compound & space group & case & theory & remark & result \\
\hline
reaction Ru(PhEt)* → Ru(cyclo[C(CH2CH2)CHCHCHCHCH])* + H* on Ru(10-15) precovered with 13.3 O per nm² & - & 1.35 nm² cell, PhEt: ethylbenzene & harmonic transition-state theory on rev-vdW-DF2 & this method missed its lab check on clean surfaces' barriers; the surface itself rearranges; the search may have missed a lower arrangement of the layer & decadic logarithm of the forward rate coefficient in s⁻¹ at 200 °C -10.5; decadic logarithm of the forward rate coefficient in s⁻¹ at 300 °C -6.7; decadic logarithm of the forward rate coefficient in s⁻¹ at 400 °C -3.9 \\
amorphous In-Ga mixed oxide with a molar In-to-Ga ratio of 1:5 & - & O atom (bonded to 1 In and 2 Ga; 3.53 Å from the defect) at an O vacancy (charge +2; the missing O was bonded to 1 In and 2 Ga; nearest metals Ga at 1.9 Å, In at 2.2 Å, Ga at 2.3 Å, Ga at 3.2 Å and Ga at 3.3 Å) & LAK on r²SCAN geometries & such values missed their lab check; a learned potential made the glass & ¹⁷O NMR quadrupolar coupling parameter C_Q 5.36 MHz \\
tetragonal strontium titanium oxide & I4/mcm, No. 140 & Vac$_\text{Ti}$–La$_\text{Sr}$ center, charge -3 & DFT-r2SCAN & such values missed their lab check & initial-state ΔE$_B$(O 1s) w.r.t. perfect crystal (avg. of 2 atoms at r = 1.7 Å from defect center, lower-valued of 2 site types at this r) -0.45 eV; initial-state chemical shift of the oxygen 1s binding energy, referenced to the perfect lattice, for the atom with the higher value of 2 distinct kinds lying 1.7 Å from the centre of the defect -0.41 eV; initial-state O 1s core-level binding energy shift relative to the pristine crystal for an atom 3.1 Å from the defect center 0.04 eV; initial-state ΔE$_B$(O 1s) w.r.t. perfect crystal (avg. of 3 atoms at r = 3.2 Å from defect center, lower-valued of 2 site types at this r) -0.55 eV; initial-state ΔE$_B$(O 1s) w.r.t. perfect crystal (avg. of 2 atoms at r = 3.2 Å from defect center, higher-valued of 2 site types at this r) 0.04 eV; initial-state O 1s core-level binding energy shift relative to the pristine crystal for an atom 3.4 Å from the defect center -0.11 eV \\
rutile (titanium(IV) oxide) & - & H$_\text{i}$–Al$_\text{Ti}$ center, charge -1, spin 1/2, about C1 symmetry, nucleus: O with 3 Ti at 1.87 to 2.03 Å, 2.03 Å from the atom with the most spin, the lower in isotropic coupling's size of 2 such & r²SCAN on HSE06 geometries & the sign means little, as η is near 1 & ¹⁷O quadrupolar coupling constant C$_Q$ 1.23 MHz \\
bare NiSi(010), in the setting Pnma, whose b is the shortest axis & - & surface Ni atom (bonded to 4 Si, and to Cl of the adsorbate; 0.2 Å above the adsorbate-free surface's top heavy atom) beside intact adsorbed SiMe2Cl2, coverage 0.89 per nm² & r²SCAN ΔSCF on r²SCAN+rVV10 geometries & its lab check passed, but had no case like this; the thin slab distorts; the surface is metastable, as it has a lower form; at best metastable, as a reacted form is lower & Ni 2p3/2 core-level shift with respect to the substrate line -0.87 eV; initial-state component of the Ni 2p3/2 binding energy shift with respect to the substrate line -0.88 eV; final-state (screening) contribution to the Ni 2p3/2 binding energy shift from the substrate line 0.01 eV \\
adsorbate-free Al (111) facet & - & C atom (in C2H5; bonded to 2 H and C, and to Al of the surface) of reacted GaEt3 (split into C4H10Ga (on Al) and C2H5 (on Al)), coverage 0.91 per nm² & r²SCAN+rVV10 & other products may be lower & C-H bond distance 1.10 Å; bond length d(C-C) 1.53 Å; C–Al bond length to the surface 2.02 Å; height z (z = 0 at the top heavy atom of the adsorbate-free surface) 2.6 Å \\
Ni$_2$Al$_3$ & P-3m1, No. 164 & D513 structure, in shear on (11-20) along [0001], other stresses relaxed & DFT-r2SCAN & not checked against measurements; the indices depend on the axes' setting, which may be turned 180° about c from the usual one & γ$_{eng}$ at τ$_{peak}$ 19.2 % \\
α-quartz SiO2(0001) with 9.7 geminal silanols per nm² & - & etch step (*O)SiF3 + PF3(g) → *OPF2 + SiF4(g) (PF3 breaking the last Si-O back bond; once the site has reacted with 1 HF), 1.44 nm² cell & transition-state theory on HSE06-D3(BJ)//r²SCAN+rVV10 & r2SCAN+rVV10 missed its lab check on barriers & log₁₀[r(1 Torr, 25 °C)/s⁻¹] for reaction from the gas phase (r per free site) -41.6; log₁₀[r(1 Torr, 250 °C)/s⁻¹] for reaction from the gas phase (r per free site) -24.0; log₁₀[r(1 Torr, 600 °C)/s⁻¹] for reaction from the gas phase (r per free site) -14.5; log10 of the rate constant in s⁻¹ for reaction from the adsorbed state at 25 °C -33.3; log10 of the rate constant in s⁻¹ for reaction from the adsorbed state at 250 °C -14.8 \\
aniline adsorbed on fluorinated bixbyite In2O3(111), with 10.1 F per nm² & - & coverage 0.56 per nm², intact & r²SCAN+rVV10 & not checked against measurements; one of several forms of this termination; a bond of the surface opens & binding energy to the surface (negative if bound) -1.76 eV \\
Nb3Al & Pm-3n & free-standing 0.58 nm diameter [110] nanowire, 11 atoms per repeat, as Al3Nb8 & DFT-r2SCAN & partly reconstructed from the ideal cut; magnetic here, unlike the bulk, perhaps spuriously; functionals differ widely on its moments & max. site magnetic moment 0.51 Bohr magnetons; algebraically smallest magnetic moment on any atom (largest moment defined as positive) -0.12 Bohr magnetons; net magnetic moment per 11-atom cell (sum of atomic moments) 0.62 Bohr magnetons \\
gaseous La(NEtMe)2(OH) & - & name: bis(ethylmethylamido)(hydroxo)lanthanum & binary-encounter-Bethe (BEB) theory on Hartree-Fock orbitals with an ωB97M-V threshold & not checked against measurements & rate coefficient for ionization by electron impact (Maxwell–Boltzmann distribution, k_BT_e = 2 eV) 1.3e-15 m³/s; rate coefficient for ionization by electron impact (Maxwell–Boltzmann distribution, k_BT_e = 3 eV) 7.6e-15 m³/s; rate coefficient for ionization by electron impact (Maxwell–Boltzmann distribution, k_BT_e = 5 eV) 4.1e-14 m³/s; rate coefficient for ionization by electron impact (Maxwell–Boltzmann distribution, k_BT_e = 10 eV) 2e-13 m³/s \\
bilayer of GaSe-type Ga2SSe (S-Ga-Ga-Se from the bottom) on H-MoTe2 midway between AbA BaaB and AbA CbbC stacking & - & sites lettered from the bottom, anions in capitals, strained to a common lattice & optB86b-vdW & not checked against measurements & dipole potential step (upper vacuum relative to lower vacuum) 255.0 mV \\
C(100)-(2×1):H diamond, singly H-terminated dimer atoms & - & etch step (*C)2(*CH)CH + O(g) → (*C)2(*CH)C• + OH(g) (O• taking H), 1.01 nm² cell & rev-vdW-DF2//r²SCAN+rVV10 & r2SCAN+rVV10 missed its lab check on barriers; a spin crossing wasn't calculated; no saddle was found; other bonds change too; semilocal DFT tends to lower or remove radicals' barriers & effective activation energy E$_a$,eff (largest uphill climb from any state to a later one, desorption included) 1.20 eV \\
Cu(110) (clean surface) & - & ordered monolayer of the carboxylic acid C5H10O2 (R-COOH → RCOO* + ½ H2, R = butyl) & BEEF-vdW on rev-vdW-DF2 geometries & this kind of calculation missed its lab check & most stable coverage by energy per molecule (among 3.72, 4.46 and 5.58) 4.46 molecules/nm² \\
β-Si$_3$N$_4$(0001) with a NH$_2$ coverage of 6.0 nm⁻² and a NH coverage of 6.0 nm⁻² & - & etch step (*N)HfF3 + HCl(g) → *NH + HfClF3(g) (HCl breaking the last Hf-N back bond; once the site has reacted with 2 HF; Hf in place of the reacting Si atom; the site also has a dative bond to *NH2), 1.50 nm² cell & r²SCAN+rVV10 & not checked against measurements & reaction energy at infinite separation of both reactants and products 0.67 eV; ΔE from separated reactants to adsorbed products, prior to desorption -1.60 eV; reaction energy of the product desorption step 2.27 eV \\
bare (111)-oriented Ir & - & band of the antisymmetric C-H stretch of CH2 bonded to C and Ir (one mode per cell) at the reacting site after the step Pt(MeCp)Me3 → C9H15Pt* + H* (Pt(MeCp)Me3 dissociates at a C-H bond of the ring's methyl), 1.0 nm² cell & rev-vdW-DF2 & not checked against measurements; the product may have lower forms & infrared intensity I$_⊥$ (per cell, field perpendicular to the surface plane) 0.1 km/mol \\
atomic Cl adsorbed on Ru/Si-terminated CsCl-type RuSi(110) precovered with 8.2 Cl per nm² & - & 0.97 nm² cell & rev-vdW-DF2 & this method missed its lab check on clean surfaces; the surface itself rearranges; the layer rearranges into a higher form than its reference, and a lower one may exist; the layer has a lower arrangement that the search missed; the search may have missed a lower arrangement of the layer & ΔE$_{ads}$ (negative for stable adsorption) -2.33 eV; shift in adsorption energy vs. the clean surface (positive if weaker) 0.71 eV \\
WC-type tantalum(III) nitride & - & diffusion of tantalum-site cobalt via tantalum vacancies, path: the lowest for long-range travel within one plane & DFT-r2SCAN & a rival form or path lies close; not checked against measurements & lowest principal value of the elastic dipole difference, saddle point minus orientation-averaged ground state (positive = expansive) 2.1 eV; middle principal value of the elastic dipole difference between the transition state and the orientational average of the ground state, positive for expansion 4.5 eV; ΔP$_{max}$, largest principal elastic dipole of the transition state after subtracting the orientation-averaged ground-state dipole (positive for dilatation of the crystal) 18.2 eV \\
GaN (gallium mononitride) & - & Zn$_\text{Ga}$–Zn$_\text{Ga}$ center, in its lowest form at each charge & DFT-HSE06 & not checked against measurements & trap level E$_t$ − E$_v$ (0/-) 0.33 eV; linear pressure coefficient of ε(0/-1) − E$_{VBM}$ 3 meV/GPa; pressure derivative of the (0/-1) level depth below the conduction-band minimum 35 meV/GPa \\
organosilicate glass (SiCOH) with CH2 as a quarter of its bridges (modelled as Si32C16O48H32) & - & reaction Si-C + HBr → Si-Br + H-C of one molecule with one Si-C bond, at one 1.84 Å bond picked as typical, with the attacked Si bonded to 3 O and 1 C, and the leaving C to 2 H and 2 Si at angles of 110°, 110° and 110° to the bond, with the molecule beside it, before it reacts & r²SCAN+rVV10 & the glass is a bond-switching model & internuclear distance r between the attacked silicon and the leaving carbon 1.84 Å; r(Si_attacked–Br_molecule) 5.98 Å; distance between the Br of the molecule and the transferred H 1.45 Å; distance of the transferred hydrogen atom from the leaving carbon atom 4.92 Å \\
bare hexagonal La$_2$O$_3$(0001) surface & - & Hf atom (bonded to 4 Cl, and to O of the surface) of intact adsorbed HfCl4, coverage 0.83 per nm² & HSE06 ΔSCF on r²SCAN+rVV10 geometries & not checked against measurements; a little less sure, as it converged slowly; less sure for a transition metal in a compound & Hf 4f7/2 CLS relative to Hf coordinated to 4 Cl in an isolated HfCl$_4$ molecule -2.60 eV \\
alpha-aluminium oxide & R-3c, No. 167 & Au$_\text{Al}$ center, charge 0, spin 1, about C3 symmetry & PBEsol on HSE06 geometries & - & summed spin population Σρ(Al) 0.01 electrons; summed spin population Σρ(Au) 0.89 electrons; summed spin population Σρ(O) 1.10 electrons \\
Ag(111) surface, no adsorbates or surface termination groups & - & reaction NH3 → NH2* + H* (dissociative adsorption), 1.15 nm² cell & transition-state theory on rev-vdW-DF2//r²SCAN+rVV10 & r2SCAN+rVV10 missed its lab check on barriers & log10 of the rate constant in s⁻¹ from the adsorbed state at 300 °C -5.0; log10 of the rate constant in s⁻¹ from the adsorbed state at 400 °C -2.4 \\
monoclinic zirconium oxide & P2$_1$/c, No. 14 & La$_\text{Zr}$–Cl$_\text{O}$ center, charge -1, spin 1/2, on the O site with 3 Zr at a mean 2.09 Å, about C1 symmetry, nucleus: O with 4 Zr at 2.13 to 2.30 Å, 3.76 Å from the atom with the most spin & DFT-HSE06 & - & isotropic hyperfine parameter a for ¹⁷O -0.68 MHz; anisotropic ¹⁷O hyperfine coupling constant b (A∥ = a + 2b) -2.17 MHz; ¹⁷O quadrupolar coupling constant C$_Q$ -0.49 MHz; η 0.56; spin density integrated over the atom's Voronoi cell 0.021 electrons; local p-channel spin population (PAW-sphere projection) 0.007 electrons \\
monolayer α-In$_2$Se$_3$-type Ga$_2$S$_2$Se whose planes run S, Ga, S, Ga, Se from the bottom & - & the polar form is the one with its fourfold metal below, in a form with sixfold metals and the middle anion centred (AbCaB), on the polar form's lattice & DFT-r2SCAN & not checked against measurements & energy difference ΔE with respect to the polar phase 587.08 meV per 5-atom cell \\
H-covered 4H-SiC(11-20) & - & neutral N atom on Si's site, 1.07 nm² cell & r²SCAN+rVV10 & includes a rearrangement of the surface; the dopant has lost some of that site's bonds & N Bader charge, top atomic layer -0.94 e; QTAIM charge of the N atom in the second atomic layer -0.81 e; net Bader charge on the N atom in the third atomic layer -0.75 e; nitrogen Bader charge, fourth atomic layer -0.73 e \\
GaAs (gallium monoarsenide) & - & Te$_\text{As}$–Si$_\text{As}$ center, charge 0 & DFT-r2SCAN & - & ⟨q$_{Bader}$⟩ over 4 As atoms at 5.3 Å from the defect centre -0.67 e; Bader charge on a single As atom at 6.0 Å from the defect centre -0.67 e \\
initially bare NbN(100), after replacing 2.6 N per nm² by 3 F each & - & 0.78 nm² cell & r²SCAN+rVV10 & - & work function (WF) 6.20 eV; Φ(modified) − Φ(unmodified) 3.02 eV \\
Ge(100)-(2×1), with one Br on each dimer atom & - & etch step (*Ge)2GeBr2 + H2O(g) → (*Ge)GeBr2(OH) + *GeH (H2O breaking the Ge-Ge back bond; once the site has reacted with 1 Br2), 1.28 nm² cell & RPBE//r²SCAN+rVV10 & not checked against measurements; includes the strain of a crowded layer; one ligand starts as a bridge to another atom; other bonds change too & ΔE$_{rxn}$ from isolated reactants to product 0.22 eV \\
vacuum-separated HfO$_2$ (010) slab containing 6 cation planes and constructed from the non-centrosymmetric orthorhombic structure (space group Pca2_1) & - & polar axis c, 2×1 cell, bare, doped with 2 La for Hf and 1 O vacancy per 53 Å² cell, dopants in the middle layers & r²SCAN+rVV10 & not checked against measurements; includes the doped film's leaving its phase & average bond-vector distortion on doping, cation layer 1 counted from the higher-vacuum-level face of the undoped film 0.19 Å; average bond-vector distortion on doping, cation layer 2 counted from the higher-vacuum-level face of the undoped film 0.67 Å; average bond-vector distortion on doping, cation layer 3 counted from the higher-vacuum-level face of the undoped film 1.01 Å; average bond-vector distortion on doping, cation layer 4 counted from the higher-vacuum-level face of the undoped film 0.75 Å; average bond-vector distortion on doping, cation layer 5 counted from the higher-vacuum-level face of the undoped film 0.47 Å; average bond-vector distortion on doping, cation layer 6 counted from the higher-vacuum-level face of the undoped film 0.24 Å \\
transition state of the gas-phase abstraction reaction between Zn(C$_2$H$_5$)$_2$ and NH$_2$ to give Zn(C$_2$H$_4$)(C$_2$H$_5$) and NH$_3$ & - & doublet path & ωB97X-D3(BJ) & - & absolute frequency of the imaginary mode 1358 cm^-1; length of the additional Zn-N bond between the two reactants 1.98 Å; Zn-N Mayer bond order (extra bond between the reactants) 0.64; Hirshfeld fragment charge (first reactant) 0.11 e; net unpaired spin population on the atoms from the first reactant 0.87 \\
Pb-substituted TiO$_2$ in the brookite phase (1 Pb replacing Ti, 1 O vacancy, 8-f.u. cell) & - & lowest arrangement found, stress-free & r²SCAN+rVV10 & this method missed its lab check; the rutile cell is partly reconstructed; these methods wrongly put other TiO2 phases below rutile; the brookite cell's phonons weren't tested & E$_{rel}$ (rutile reference) -7.2 meV per formula unit \\